According to r2SCAN+rVV10, In(CH3)3 adsorbate on the bare Cu(100) surface (coverage 0.99 per nm², reacted: split into InCH3 (on Cu) and 2 × CH3 (on Cu), 2 In-C bonds opened) has a length of the shortest adsorbate-to-surface In-Cu bond of 2.52 Å and a length of the shortest adsorbate-to-surface C-Cu bond of 2.09 Å.

At the HISS level, oxygen vacancy in low-density amorphous InGaZnO$_{4}$ (5.53 g/cm³) (mean over samples, E$_{F}$ = E$_{c}$, versus ½O$_{2}$) (remark: a learned potential made the glass; not checked against measurements) shows an E$_{form}$ (q = +2, most stable site) of 3.35 eV and an E$_{form}$ (q = 0, most stable site) of 2.82 eV.

According to rev-vdW-DF2//r2SCAN+rVV10, iPrOH adsorbed on dried amorphous SiO2, with strained, exposed Si and 1.4 free OH per nm² (coverage 0.69 per nm², reacted: split into C3H7O (on Si) and H (on O), 1 O-H bond opened) (remark: the same calculation in r2SCAN+rVV10 missed its lab check; one small patch, and a learned potential made the glass; the surface is metastable, as it has a lower form; other products may be lower) has an adsorption energy with surface reaction, referenced to the gas-phase molecule (exothermic negative) of -2.25 eV.

According to r2SCAN-D4/SMD//B3LYP-D4, the aqueous cleavage of the Si-N bond of Si(NH2)2F-NHSiH3 (a cluster model of silicon nitride) by water (helped by NH4⁺) (3 further explicit waters, etchant at 1 mol/L, associative path) (remark: this method missed its lab check) has a Gibbs free energy of the third intermediate (adduct) relative to the separated reactants at 25 °C of -31.1 kJ mol⁻¹, a relative Gibbs energy of TS4 (hydrogen transfer, 25 °C, separated reactants taken as zero) of -26.1 kJ mol⁻¹, a Gibbs free energy of the fourth intermediate (adduct) relative to the separated reactants at 25 °C of -33.4 kJ mol⁻¹, a Gibbs energy of the fifth transition state relative to the separated reactants (Si-O forms and H transfer, 25 °C) of -5.2 kJ/mol, a G$_{rel}$ of the 5th intermediate (adduct, T = 25 °C, referenced to separated reactants) of -45.4 kJ mol⁻¹ and a Gibbs energy of the sixth transition state relative to the separated reactants (2 H transfers, 25 °C) of -32.1 kJ/mol.

According to DD-PBE0 on HSE06 geometries, a substitutional Sc atom in silicon (spin-1/2 center with charge 0, near-Cs symmetry) (remark: sensitive to the k-mesh) has a combined contribution of all scandium atoms to the net spin magnetisation of 0.18 electrons and a combined contribution of all silicon atoms to the net spin magnetisation of 0.82 electrons.

At the r2SCAN+rVV10 level, adsorbed HfBr$_{4}$ on clean RuO$_{2}$(110) (associative (non-dissociative) adsorption at 0.85 nm⁻²) (remark: partly dissociated, with a bond stretched by over 18%; the slab's magnetism is unchecked; the slab's magnetism is probably much exaggerated; at best metastable, as a reacted form is lower in r2SCAN+rVV10) shows a surface deformation energy of 1.01 eV, an E$_{def}$(adsorbate) of 3.39 eV, an interaction energy of the deformed adsorbate and surface of -7.76 eV, a change in nonlocal dispersion energy on adsorption of -0.77 eV, an adsorption-induced change in zero-point energy of 0.01 eV and a top harmonic vibrational wavenumber of the adsorbate of 241 cm-1.

At the r2SCAN+rVV10 level, a Pca2_1 Hf$_{0.5}$Zr$_{0.5}$O$_{2}$ (110) slab in vacuum (8 cation layers) (c as the polar axis, Hf layers alternating with Zr layers, each surface carrying 2 adsorbed H$_{2}$O per 37 Å²) (remark: not checked against measurements; sensitive to the arrangement of H) shows an effective co-ordination number of cation layer 1, counting inwards from the face whose vacuum level is higher of 6.1, an effective co-ordination number of cation layer 2, counting inwards from the face whose vacuum level is higher of 6.6, an effective co-ordination number of cation layer 3, counting inwards from the face whose vacuum level is higher of 6.8, an effective co-ordination number of cation layer 4, counting inwards from the face whose vacuum level is higher of 6.7, an effective co-ordination number of cation layer 5, counting inwards from the face whose vacuum level is higher of 6.7 and an effective co-ordination number of cation layer 6, counting inwards from the face whose vacuum level is higher of 6.8.

According to DFT (LDA), Hf$_{0.5}$Zr$_{0.5}$O$_{2}$ in the tetragonal P42/nmc structure with Ba replacing 9.38% of the cations, charge-balanced by vacancies on 4.69% of the O sites (σ = 0, single SQS configuration, Zr$_{15}$Hf$_{14}$Ba$_{3}$O$_{61}$) (remark: the same calculation in r2SCAN+rVV10 missed its lab check; a more distorted form of the stress-free polar phase is lower; the tetragonal cell is distorted, and is tetragonal only on average) has an energy referenced to the polar Pca21 structure of -56.3 meV per formula unit.

At the detailed balance with unit sticking on r2SCAN+rVV10//rev-vdW-DF2 level, SiH$_{3}$N(CH$_{3}$)$_{2}$ adsorbate on NbSi$_{2}$(10$\bar{1}$2), Si-terminated (remark: the same calculation in rev-vdW-DF2 missed its lab check on binding energies; some starts fell apart, so it may be short-lived) shows a log10 of the thermal desorption rate constant k$_{des}$ in s⁻¹ at 200 °C of -0.1, a log10 of the thermal desorption rate constant k$_{des}$ in s⁻¹ at 300 °C of 3.2 and a log10 of the thermal desorption rate constant k$_{des}$ in s⁻¹ at 400 °C of 5.5.

According to ωB97M-V/SMD//B3LYP-D4, aqueous Si–N bond cleavage in SiF$_{3}$-NHSiH$_{3}$ (Si3N4 cluster model) by H2O with the assistance of NH$_{3}$ (associative attack at 1 molar etchant, with 3 more water molecules included explicitly) (remark: this method missed its lab check; ωB97M-V's Si-N barriers are far below those from measured etch rates) has a Gibbs free energy of activation ΔG‡ at 25 °C for the greatest climb from the reactants or any previously reached minimum of 33.7 kJ mol⁻¹ and a log10(k$_{Eyring}$/s⁻¹) per bond at 25 °C with 1 mol/L etchant of 6.9.

At the DFT-HSE06 level, Mo in an interstitial position in monoclinic hafnium dioxide (total magnetic moment 2 μB for q = +2 and 1 μB for q = +1, metastable configuration at q = +1) (remark: the host also self-traps holes; such energies were too low in their lab check) shows a vertical emission energy for radiative hole capture at charge state +1 of 2.66 eV and a vertical photoionisation energy for hole release from charge state +2 of 4.44 eV.

At the PBEsol on HSE06 geometries level, Cr on In's site in bixbyite In2O3 (Ia-3) (charge +1, spin 1, on the In site with 6 O at a mean 2.19 Å, about C2 symmetry, nucleus: In with 6 O at 2.11 to 2.26 Å, 3.83 Å from the atom with the most spin, mean of 2 alike) (remark: the isotropic part lacks core polarization) shows a ¹¹⁵In isotropic hyperfine constant of 16.5 MHz and a b(¹¹⁵In) (A∥ = a + 2b) of -0.44 MHz.